Calculations on gaseous SiCl2Br2 (name: dibromodichlorosilane) with G0W0@ωB97X-D3(BJ)//ωB97X-D3(BJ) (remark: not checked against measurements) yield an ionisation energy of occupied level 10, counted from the highest, degenerate levels grouped of 24.8 eV, an ionisation energy of occupied level 11, counted from the highest, degenerate levels grouped of 25.7 eV and an ionisation energy of occupied level 12, counted from the highest, degenerate levels grouped of 26.8 eV. With GGA-PBEsol, we obtain for the band of the O-H stretch of hydrogen-bonded OH bonded to Si (the higher in wavenumber of 2 such; one mode per cell) at the reacting site before the step O-H* + SiMe3(OEt) → O-SiMe2(OEt)* + CH4 on amorphous SiO2 with a surface OH density of 4.1 nm⁻² (simulation cell of 1.5 nm²) (remark: not checked against measurements; one small patch, and a learned potential made the glass; rough, from few k-points) an in-plane IR intensity per cell (x + y) of 650 km/mol.